First-principles data

With TASK, we obtain for a regular Ge-Ge bond with added O near the interface of GeO2 on Ge(001) (1.1 Å into the Ge from interface 1) (remark: one site in one model; shallow levels aren't counted) a stable charge state throughout the Ge band gap of 0.00 e.